Calculated properties

DFT (PBEsol) run on α-cristobalite SiO2(101) with 4.9 NH2 per nm², band of the rock of NH2 bonded to Si (mixed with the motion of the slab's own bonds; 7 modes per cell) at the reacting site before the step N-H* + HfCl4 → N-HfCl3* + HCl, 1.6 nm² cell (remark: not checked against measurements; one of several forms of this termination; rough, from few k-points) finished: in-plane IR intensity per cell (x + y) = 850 km/mol
r2SCAN+rVV10 run on β-Si3N4(10-10) with 4.5 NH2 and 4.5 NH per nm², band of the symmetric N-H stretch of hydrogen-bonded NH2 bonded to Si (one mode per cell) at the reacting site after the step N-H* + HfCl4 → N-HfCl3* + HCl, 1.3 nm² cell (remark: not checked against measurements; the product may have lower forms) finished: surface-normal component of the infrared intensity per cell = 1.9 km/mol
DFT (PBEsol) run on hydroxylated monoclinic HfO2(001), with 7.6 bridging OH per nm², band of the Mo-O stretch of O bonded to Hf and Mo (one mode per cell) at the reacting site after the step O-H* + O-MoO2Cl* → (O)2MoO2* + HCl (earlier: MoO2Cl2 binds at O-H and loses Cl as HCl), 1.1 nm² cell (remark: not checked against measurements; the product may have lower forms; rough, from few k-points) finished: in-plane IR intensity per cell (x + y) = 330 km/mol
rev-vdW-DF2 run on bare Ru(0001) surface, band of the C-H stretch of CH3 bonded to N (the highest in wavenumber of 4 such; 2 modes per cell) at the reacting site after the step Ti(NMe2)4 → Ti(NMe2)3* + NMe2*, 1.0 nm² surface cell (remark: not checked against measurements; the product may have lower forms) finished: surface-normal component of the infrared intensity per cell = 0.8 km/mol
rev-vdW-DF2 run on amorphous InGaZnO4 with 6.9 OH per nm², band of the O-H stretch of weakly hydrogen-bonded OH bonded to Ga and In (one mode per cell) at the reacting site after the step O-H* + O-Si(SiCl3)Cl2* → (O)2Si(SiCl3)Cl* + HCl (earlier: Si2Cl6 binds at O-H and loses Cl as HCl; SiCl3 = trichlorosilyl), 1.2 nm² cell (remark: not checked against measurements; one small patch, and a learned potential made the glass; the product may have lower forms) finished: surface-normal component of the infrared intensity per cell = 19 km/mol
r2SCAN+rVV10 run on H-covered Si(111), band of the Ge-H stretch of GeH bonded to three Si (2 modes per cell) at the reacting site before the step H* + H* → H2(g) (at two neighbouring top atoms (Ge-H and Ge-H)), 1.2 nm² cell (remark: not checked against measurements) finished: surface-normal component of the infrared intensity per cell = 49 km/mol
r2SCAN+rVV10 run on AlN(10-10) with NH2 and H coadsorbed one per site on all first-layer Al and N atoms respectively, band of the scissor of NH2 bonded to Hf (2 modes per cell) at the reacting site after the step N-H* + N-Hf(NH2)3* → (N)2Hf(NH2)2* + NH3 (earlier: HfCl4 binds at N-H and loses Cl as HCl, then NH3 replaces the grafted group's Cl with NH2, releasing HCl (three times)), 0.9 nm² surface cell (remark: not checked against measurements; the product may have lower forms) finished: surface-normal component of the infrared intensity per cell = 28 km/mol
rev-vdW-DF2 run on bare Mo(110), band of the C-H stretch of CH3 bonded to Mo and Si (the higher in wavenumber of 2 such; 2 modes per cell) at the reacting site after the step SiMe3(NMe2) → SiMe3* + NMe2*, 1.1 nm² cell (remark: not checked against measurements; the product may have lower forms) finished: surface-normal component of the infrared intensity per cell = 9.4 km/mol